Simulation summary

| Formula | Symmetry | Method | Result |
|---|---|---|---|
| LaBiTe | P4/nmm | r2SCAN+rVV10 | volume per atom 32.6 Å³ per atom |
| AgHg2InSe4 | I-42m | r2SCAN+rVV10 | bulk modulus 51 GPa |